Mn3NiAl4 (space group P4/mmm) | r²SCAN | states at the Fermi level 0.40 per eV per atom
MnSn4Se5 (space group I4) | r²SCAN+rVV10 | energy above hull 63 meV/atom | cohesive energy 3.59 eV/atom | density 5.93 g/cm³ | formation energy with spin-orbit coupling -0.496 eV/atom